* HfCuInSe3 in Cmcm, cadmium-for-indium substitution, site fraction 1/6: HSE06 hybrid DFT calculated widest gap near the Fermi level 0.518 eV, calculated gap between filled and empty levels 0.000 eV